C16 Zr2Ni; r²SCAN+rVV10; ρ_calc 7.36 g/cc; ΔE vs. competing phases -4 meV per atom; cohesive energy E_c 5.93 eV atom⁻¹; electronic DOS g(E_F) 0.94 per eV per atom; vs measured: density 7.234 g/cm³ (single crystal, 293 K)
alpha-CdSO4; PBE; ρ_calc 4.42 g/cc; ΔE vs. competing phases 10 meV per atom; cohesive energy E_c 4.05 eV atom⁻¹; vs measured: density 4.691 g/cm³ (orthorhombic)
NiRuBe2 (No. 225); r²SCAN; ρ_calc 7.63 g/cc; cohesive energy E_c 4.98 eV atom⁻¹; electronic DOS g(E_F) 0.48 per eV per atom
CuNiO2 (No. 12); r²SCAN; ρ_calc 6.58 g/cc; cohesive energy E_c 4.44 eV atom⁻¹